Computed values

clean (111) facet of Cu, HfCl4 adsorbed on a full inhibitor layer of 1,2-ethanedithiol (bound by ethanedithiol → C2H5S2* + ½ H2; 6.1 per nm²), less one molecule per cell,, A = 1.48 nm² per cell; r2SCAN+rVV10 (remark: the reference layer relaxed to a lower form); nearest-neighbour distance from the molecule's Hf to inhibitor S: 2.82 Å; height of the precursor Hf atom above the topmost heavy atom of the undisturbed layer: 1.6 Å; net molecular charge in the adsorbed state (Bader partitioning): -0.15 e